Task: estimate the GW (G0W0 from r2SCAN) result for Hf3SSe5 (Cm).
Answer: calculated Eg 1.42 eV